Calculated properties

According to HSEsol, a neutral Zr-site vacancy (10-fold site) in ZrSb in Cmcm (simulation box of 36 atoms) has a density of states within about 0.4 eV of the Fermi level of 0.475 states/eV per atom. According to DFT-HSE06, Cr-site Mo in WCr4Ga in F-43m (sublattice concentration 1/16) has a density of states within about 0.4 eV of the Fermi level of 0.394 states/eV per atom. At the DFT-r2SCAN level, ScHfZr2 in Pnma shows a density of states within about 0.4 eV of the Fermi level of 0.925 states/eV per atom. According to r2SCAN+SOC, a neutral Ti antisite on the Hf site (site 1 of 3) in Hf5TiN6 in P-6m2 (simulation box of 48 atoms) has a density of states within about 0.4 eV of the Fermi level of 0.258 states/eV per atom. At the r2SCAN+SOC level, a neutral Cu-site vacancy in AuCuNi3Sn2 in P1 (simulation box of 35 atoms) shows a density of states within about 0.4 eV of the Fermi level of 0.654 states/eV per atom. At the DFT-r2SCAN level, a neutral Au vacancy (4-fold site) in Ca2Au3InAl4 in P-4m2 (30-atom cell) shows a density of states within about 0.4 eV of the Fermi level of 0.408 states/eV per atom. At the DFT-HSE06 level, the neutral O interstitial in Mg14YSc in P4/mmm (simulation box of 64 atoms) shows a density of states within about 0.4 eV of the Fermi level of 0.420 states/eV per atom. At the DFT-r2SCAN level, In-site Zn in La6In2CO in Fm-3m (sublattice concentration 1/8) shows a density of states within about 0.4 eV of the Fermi level of 0.561 states/eV per atom. According to r2SCAN+rVV10, Ta-site Hf (site 1 of 2) in TaIr in Pmma (sublattice concentration 1/12) has a density of states within about 0.4 eV of the Fermi level of 0.735 states/eV per atom. At the DFT (LDA) level, Al-site Ga (site 4 of 5) in Ag2Cu5Al5 in P3m1 (20% Ga doping) shows a density of states within about 0.4 eV of the Fermi level of 0.309 states/eV per atom. According to DFT-HSE06, a neutral Ti antisite on the Sc site (next to 4 Ti and 8 Zr) in Sc2HfZr4Ti in P4/mmm (simulation box of 32 atoms) has a density of states within about 0.4 eV of the Fermi level of 1.111 states/eV per atom. At the DFT-r2SCAN level, Hf3Ti5C2N4 in P1 shows a density of states within about 0.4 eV of the Fermi level of 0.339 states/eV per atom. At the optPBE-vdW level, Mg-site Ca in Ba2MgAg7 in P-4m2 (sublattice concentration 1/4) shows a density of states within about 0.4 eV of the Fermi level of 0.403 states/eV per atom. According to rev-vdW-DF2, Ir substituting for Pt (11-fold site) in Pt2Si in P31m (1 in 18) has a density of states within about 0.4 eV of the Fermi level of 0.261 states/eV per atom. According to DFT-PBEsol, Sr3MnSnO7 in I4mm (remark: not the ground state) has a density of states within about 0.4 eV of the Fermi level of 0.254 states/eV per atom, a spin polarisation near the Fermi level of 75.59 % and a largest spin moment on one atom of 2.452 μB. According to TM, Ca2Mg3Au2Ga in Cm has a density of states within about 0.4 eV of the Fermi level of 0.480 states/eV per atom. According to optB88-vdW, LaRuIrP2 in P4/nmm has a density of states within about 0.4 eV of the Fermi level of 0.370 states/eV per atom. According to mBEEF, Ti4BTe2 in I4/m has a density of states within about 0.4 eV of the Fermi level of 0.818 states/eV per atom. At the DFT-PBEsol level, Sc7Co2S2 in Imm2 shows a density of states within about 0.4 eV of the Fermi level of 0.826 states/eV per atom. According to HSEsol, InAu2SbBi2 in Cm has a density of states within about 0.4 eV of the Fermi level of 0.332 states/eV per atom. According to vdW-DF-cx, LaScCu2Ni2 in P-3m1 has a density of states within about 0.4 eV of the Fermi level of 0.667 states/eV per atom. At the DFT-PBEsol level, a neutral La antisite on the In site (11-fold site) in LaRuIn5 in P4/mmm (simulation box of 28 atoms) shows a density of states within about 0.4 eV of the Fermi level of 0.467 states/eV per atom. According to SOGGA, Ni3Pt5Si8Ge8 in I4/mmm has a density of states within about 0.4 eV of the Fermi level of 0.359 states/eV per atom. According to DFT-r2SCAN, the neutral B interstitial in LaMnSiN in P4/nmm (simulation box of 32 atoms) has a density of states within about 0.4 eV of the Fermi level of 0.382 states/eV per atom, a spin polarisation near the Fermi level of -23.14 %, a net spin moment of the cell of 15.19 μB and a largest spin moment on one atom of 2.369 μB. At the DFT-r2SCAN level, a neutral Sn-site vacancy (site 1 of 3) in Rh6BSn4 in P63/mmc (simulation box of 44 atoms) shows a density of states within about 0.4 eV of the Fermi level of 0.413 states/eV per atom. According to DFT-HSE06, B-site Se in ditungsten boride in I4/mcm (sublattice concentration 1/8) has a density of states within about 0.4 eV of the Fermi level of 0.422 states/eV per atom. According to DFT-HSE06, Nb-site Sn (site 3 of 7) in Ti3Nb13 in Amm2 (sublattice concentration 1/26) (remark: doubtful: the cells may differ in a second way, such as a distortion that only some of them made, so their differences needn't come from the stated change) has a density of states within about 0.4 eV of the Fermi level of 1.019 states/eV per atom. According to LAK, a neutral Zr-site vacancy in ZrTiSi in P31m (simulation box of 27 atoms) has a density of states within about 0.4 eV of the Fermi level of 0.721 states/eV per atom. At the DFT-PBEsol level, a neutral Pd-site vacancy (12-fold site) in La2Pd5Si2 in P4/mmm (simulation box of 36 atoms) shows a density of states within about 0.4 eV of the Fermi level of 0.474 states/eV per atom. At the DFT (LDA) level, In substituting for Al (site 1 of 6) in RuCu3Al6 in P3m1 (1 in 18) shows a density of states within about 0.4 eV of the Fermi level of 0.217 states/eV per atom. According to SCAN+rVV10, Pd3Te4 in C2/m has a density of states within about 0.4 eV of the Fermi level of 0.412 states/eV per atom. According to HISS, Cu3AsS4 in P-43m (remark: doubtful: the average over energy may be far from the value at the Fermi level itself, and can even change the other way) has a density of states within about 0.4 eV of the Fermi level of 0.029 states/eV per atom.